[r2SCAN] In4Ga3BP8 (P2, No. 3), V_P⁰ (site 3 of 4), 32 atoms per supercell (remark: doubtful: the result may have an error that comes from the set-up or the analysis): mean outward shift of the defect site's first shell of neighbours = 0.520 Å